transition-state theory with Eckart tunneling on ωB97M-V//ωB97X-D3(BJ) run on gas-phase silylation Cu(acac)2 + Si2H6 → Cu(SiH3)(acac) + SiH3OC(CH3)(CHC(CH3)(O)), acac: acetylacetonate (remark: not checked against measurements) finished: log10 k_HPL at 100 °C (k in cm³/molecule/s) = -31.5, log10 k_HPL at 200 °C (k in cm³/molecule/s) = -27.8, log10 k_HPL at 300 °C (k in cm³/molecule/s) = -25.5, log10 k_HPL at 400 °C (k in cm³/molecule/s) = -23.8
DFT-HSE06 run on α-quartz SiO₂ (space group P3₂21, trigonal), Mg replacing Si, charge -1, spin 1/2, about C1 symmetry, nucleus: Si with 4 O at 1.57 to 1.64 Å, 3.99 Å from the atom with the most spin (remark: HSE06, which gave the structure, may spread the hole too far; the isotropic part lacks core polarization) finished: ²⁹Si HFC Axx (principal value of smallest magnitude) = 5.86 MHz, ²⁹Si A-tensor principal component of second-largest magnitude = 8.42 MHz, ²⁹Si principal hyperfine coupling constant of largest magnitude = 8.65 MHz
r²SCAN with a full core hole run on a-In–Ga–Zn–O with cation ratio In:Ga:Zn = 3:1:2, O atom (neighbours Zn at 2.07 Å (which has 4 O), In at 2.15 Å (5 O), In at 2.20 Å (5 O), In at 2.25 Å (5 O); 3.34 Å from the defect) at an O vacancy (charge +2; the missing O was bonded to 3 In and 1 Zn; nearest metals Zn at 1.9 Å, In at 1.9 Å, In at 2.6 Å, In at 2.9 Å and In at 3.0 Å), broadening of 1 eV, energy axis shifted so the ZnO peak matches experiment (remark: such values missed their lab check; a learned potential made the glass) finished: oxygen K-edge photoabsorption onset (defined by σ reaching 0.25 Mb) = 531.75 eV, center of gravity of the O K-edge absorption from 528 to 548 eV = 538.16 eV, oxygen K-edge absorption peak energy (1st of 3 peaks) = 533.3 eV, O K-edge absorption peak energy (2nd of 3 peaks) = 536.7 eV, O K-edge absorption peak energy (3rd of 3 peaks) = 540.7 eV
B2GP-PLYP-D3(BJ)//ωB97X-D3(BJ) run on Cl atom loss from gaseous GaCl₂Br to form GaClBr (remark: not checked against measurements) finished: bond dissociation energy at 0 K = 4.05 eV
ωB97X-D3(BJ) run on gaseous RuMeF3⁺, doublet, rearranged, cation of: trifluoro(methyl)ruthenium (remark: a ground state's spin is unsure; lacks the spin-orbit correction) finished: interatomic distance d(Ru-C) = 3.196 Å, shortest ruthenium–fluorine distance = 1.779 Å
PBEsol on HSE06 geometries run on sapphire (Al₂O₃), Al monovacancy, charge -2, spin 1/2, about C1 symmetry, nucleus: O with 3 Al at 1.87 to 1.99 Å, with the most spin finished: ¹⁷O Fermi contact term = -24.4 MHz, axial component of the ¹⁷O hyperfine tensor, (A∥ − A_iso)/2 = -83.1 MHz, ¹⁷O quadrupolar coupling constant CQ = -7.44 MHz, ∫(ρ↑ − ρ↓) dV over the atom's Voronoi cell = 0.543 electrons
r²SCAN-D4/SMD//B3LYP-D4 with no outer waters and a literature proton hydration energy run on the aqueous equilibrium [BaF(H2O)7]⁺ + H2O ⇌ [BaF(OH)(H2O)7] + H⁺ (remark: the same calculation in ωB97M-V/SMD missed its lab check; the method's mean absolute error on like measurements is 4.0 log units) finished: pKa value at 25 °C = 18.5
DD-PBE0 on HSE06 geometries run on Si, Ir in an interstitial position, charge 0, spin 1/2, about Cs symmetry, nucleus: Si with 4 Si at 2.33 to 2.53 Å and 1 Ir at 2.38 Å, 4.69 Å from the atom with the most spin finished: ∫(ρ↑ − ρ↓) dV over the atom's Voronoi cell = 0.118 electrons
r²SCAN+rVV10//rev-vdW-DF2 run on AlI adsorbed on Al/Ni-terminated NiAl(110) (remark: the same calculation in rev-vdW-DF2 missed its lab check on binding energies) finished: Gibbs free energy change on adsorption (harmonic) at 200 °C and 10 Pa = -1.71 eV, Gibbs free energy change on adsorption (harmonic) at 300 °C and 10 Pa = -1.47 eV, Gibbs free energy change on adsorption (harmonic) at 400 °C and 10 Pa = -1.22 eV
scalar-relativistic MP2 run on neutral As atom interacting with a neutral Zr atom in vacuum, lowest-energy spin-unrestricted solution found (remark: unlike r2SCAN's) finished: net number of unpaired spins at a separation of 1.6 Å = 1
rev-vdW-DF2 run on surface reaction CH₃OH* + F* ⟶ CH₃O* + HF* on the Mo(111) slab finished: breaking O-H bond distance at the TS = 2.34 Å, TS H···F distance (bond formation) = 0.97 Å, magnitude of the TS imaginary frequency with the slab atoms held fixed = 307 cm-1, net charge on the adsorbate at the saddle point (Bader partitioning) = -0.72 e, ΔZPE‡ (forward) = -0.08 eV
LAK + defect scattering theory run on Ru (space group P6₃/mmc, hexagonal), Cd substitutional finished: direction-averaged residual resistivity per atomic percent in the dilute limit = 6.48 μΩ cm per at.%
HSE06 (relaxed in HSE06) run on F on O's site in amorphous In-Ga-Zn oxide (In:Ga:Zn = 2:2:1), at an O site originally bonded to Ga at 1.93 Å, In at 2.09 Å, Zn at 2.15 Å, In at 2.15 Å, Fermi level at the conduction band minimum, against ½F2 and ½O2 (remark: a learned potential made the glass; not checked against measurements; one site in one model; includes a lasting rearrangement of the glass) finished: energy of formation for charge state -1 = 0.30 eV
ωB97M-V//ωB97X-D3(BJ) run on gaseous BH2(NCO), name: (isocyanato)borane (remark: not checked against measurements) finished: vertical ionization energy = 10.98 eV, adiabatic ionisation energy = 10.58 eV, adiabatic EA = 0.20 eV, VDE (anion) = 0.30 eV
PBEsol on rescaled r²SCAN geometries (VASP) run on SiC (space group F-43m), B on Si's site at the intrinsic stacking fault on (111), charge -1, relative to its site in the bulk on the polar fault's lower-energy side (remark: not checked against measurements; uncertain by about 0.01 eV from the potential step across the fault) finished: site energy at 0.3 Å from the fault center toward the cation face (hexagonal stacking) = 0.124 eV, site energy E_site in hexagonal (ABA) stacking at a distance of 2.2 Å from the central plane of the fault in the anion-face direction = 0.016 eV, E_site (cubic stacking, 4.7 Å from the fault midplane toward the anion face) = -0.004 eV
HISS run on Ge, Co substitutional, spin-polarized, total moment 0 μB at charge state +1 and 1 μB at charge state 0 (remark: may be a broken-symmetry spin state; one charge would lose its carrier to a band; this level is far from its measurements; such barriers missed their lab check, and real ones can be far lower) finished: hole capture barrier Eb (classical, CCD, initial charge state q = 0) = 0.18 eV, Eb (Marcus), hole capture, q = 0 = 0.18 eV
DFT-r2SCAN run on polar orthorhombic (Pca21) HfO2 with V on 6.25% of the cation sites and N on 3.12% of the anion sites, stress-free, one quasi-random Hf30V2O62N2 cell, uniform polarization reversal through the tetragonal structure (remark: the same calculation in r2SCAN+rVV10 missed its lab check; real films switch at far lower fields) finished: intrinsic coercive field from max. dE/dP along the path, forward switching = 11.9 MV/cm, intrinsic coercive field from the maximum slope of the switching path, backward = 20.8 MV/cm
one-shot HSE06 on r²SCAN+rVV10 orbitals and geometries run on freestanding anatase-phase (I41/amd) TiO₂ nanosheet with (112) faces and 6 cation layers, 1 O adsorbed as peroxide per 29 Å² cell on each surface (remark: not checked against measurements; these methods wrongly put other TiO2 phases below rutile) finished: energy with respect to bulk rutile (P42/mnm) and gas-phase O₂ at 0 K = 266.5 meV per cation, ΔE_bulk of the parent crystal vs. rutile (P42/mnm) = -90.5 meV per cation
DFT (LDA) run on AlN, layered hexagonal, buckling suppressed by constraint, Yb dopant on 4.17% of cation sites, σ = 0, single SQS configuration, Al₄₆Yb₂N₄₈ (remark: the same calculation in HSE06 missed its lab check; 4f levels left out) finished: theoretical bandgap (counting any defect levels) = 3.35 eV
ωB97X-D3(BJ) run on intermediate of the gas-phase ligand exchange Pt(CH3)2(cod) + AlH3 → PtH(CH3)(cod) + AlH2(CH3), singlet, with both the old and the new bonds; cod: 1,5-cyclooctadiene finished: Al–C distance (bond formed in the reaction) = 2.07 Å, Mayer bond index of the Al-C bond that the reaction creates = 0.73
harmonic transition-state theory on RPBE//rev-vdW-DF2 run on the reaction Ta(N(CH3)2)2(NH3)* → Ta(N(CH3)2)(NH3)* + N(CH3)2* on N-terminated ε-TaN(10-11) (remark: close to its periodic image, so may depend on the cell's size) finished: log10 of the forward rate coefficient in s⁻¹ at 200 °C = 8.0, log10 of the forward rate coefficient in s⁻¹ at 300 °C = 9.0, log10 of the forward rate coefficient in s⁻¹ at 400 °C = 9.8, log10 of the backward rate constant in site⁻¹ s⁻¹ at 300 °C and unit coverages = 1.4
HSE06-D3//r²SCAN+rVV10 run on CF₂/m-HfO₂(001) (clean surface), coverage 0.95 per nm², reacted: split into CF (on Hf and O) and F (on Hf), 1 C-F bond opened (remark: not checked against measurements; the surface is metastable, as it has a lower form) finished: energy change on reactive adsorption of the gas-phase molecule (negative if exothermic) = -4.43 eV
ωB97M-V/C-PCM//B3LYP-D4 run on acid attack by aqueous H₃O⁺ on the silicon nitride model cluster Si(NH₂)F₂-NHSiH₃ with hydrolysis of its Si–N bond, 3 additional explicit H₂O, etchant at 1 mol L⁻¹, associative reaction path (remark: this method missed its lab check) finished: free energy ΔG at 25 °C of transition state 4 (formation of the Si-O bond) relative to the free reactants = -24.4 kJ mol⁻¹, free energy ΔG of the fourth reaction intermediate referenced to infinitely separated reactants (adduct, 25 °C) = -48.9 kJ mol⁻¹, Gibbs energy of the fifth transition state relative to the separated reactants (Si-N breaks and H transfer, 25 °C) = -3.1 kJ/mol, product-complex free energy at 25 °C, referenced to the free reactants = -82.9 kJ mol⁻¹
DFT-r2SCAN run on ferroelectric orthorhombic (Pca2_1) Hf₀.₅Zr₀.₅O₂ with 4.69% uncompensated oxygen vacancies (per O site), σ = 0, single SQS configuration, Hf₁₆Zr₁₆O₆₁ (remark: not checked against measurements) finished: Hill average of the bulk modulus, KH = 203 GPa, Hill shear modulus, GH = 108 GPa
PBE0-D3(BJ)//ωB97X-D3(BJ) run on gas-phase dissociative ionization e⁻ + 1-C4H8 → C2H5 + C2H3⁺ + 2 e⁻, parent molecule: 1-butene finished: thermodynamic threshold (T = 0 K) = 12.83 eV
rev-vdW-DF2 run on SiH₂F(ads) → SiHF(ads) + H(ads) on Si-terminated NiSi₂(111) finished: breaking Si-H bond distance at the TS = 1.75 Å, magnitude of the TS imaginary frequency with the slab atoms held fixed = 110 cm-1, net charge on the adsorbate at the saddle point (Bader partitioning) = -0.36 e, ΔZPE‡ (forward) = -0.06 eV
ωB97M-V//ωB97X-D3(BJ) run on gas-phase dissociation BH(OEt)⁺ → B(OEt)⁺ + H (remark: not checked against measurements) finished: ΔE of dissociation at 0 K = 5.05 eV
r²SCAN+rVV10 run on Si₀.₅Ge₀.₅(100)-(2×1):H (one H per dimer atom), etch step (*Ge)2(*GeH)Si(OH) + H2O(g) + H2O(g) → (*Ge)(*GeH)Si(OH)2 + *GeH + H2O(g) (H2O breaking the Si-Ge back bond, with a second H2O as the proton's relay), Si site with initial bond lengths Si-O 1.66 Å and Si-Ge 2.39, 2.39, 2.46 Å, breaking the 2.39 Å bond, 1.22 nm² cell (remark: one random arrangement of the alloy) finished: lower bound on the magnitude of the TS imaginary frequency = 701 cm-1
rev-vdW-DF2//r²SCAN+rVV10 run on unmodified (1̄11) face of monoclinic-phase ZrO₂, ligand transfer O* + Hacac → O-H* + acac*, which hands acac to a top Zr atom (originally bonded to 6 O), surface unit cell of 1.33 nm² (remark: not checked against measurements) finished: E_ads before reaction (negative = bound) = -1.40 eV, ΔE_rxn (separated reactants → product) = -2.03 eV, reaction energy (from the separated reactants to the product, in the surface's lowest form found) = -2.25 eV
DFT-HSE06 run on interstitial H in amorphous In-Ga-Zn-O with an In:Ga:Zn atomic ratio of 2:1:2, 161-atom supercell, sample 2 (remark: a learned potential made the glass; not checked against measurements; the RPA puts such levels lower in energy) finished: energy below the CB edge at which the formation energies of the most stable +1 site and the most stable -1 site cross (hydride only for charge -1) = -1.03 eV, EC − ε(+1/-1) with each charge state at its lowest-energy site = -0.84 eV
DFT-HSE06 run on sinoite (Si₂N₂O), pair made of a N monovacancy and C replacing N, charge +3, spin 1/2, about C1 symmetry, nucleus: O with 2 Si at 1.61 to 1.64 Å, 2.76 Å from the atom with the most spin finished: net p-electron spin within the atom's projector augmented-wave sphere = 0.016 electrons
r²SCAN+rVV10 run on Al-doped polar orthorhombic HfO₂ (Pca2₁) with Al on 12.5% of cation sites and charge-compensating vacancies on 3.12% of O sites, biaxially strained (-2%) (001) film, one Hf₂₈Al₄O₆₂ special quasi-random supercell, monodomain state, direction 1 the long axis and direction 3 the polar axis, with P measured from fluorite (remark: a more distorted form of the stress-free polar phase is lower) finished: electronic (clamped-ion) part of the piezoelectric coefficient e33 = 0.55 C/m2, internal-strain term of e33 = -2.25 C/m2, frozen-ion elastic constant C33 = 475 GPa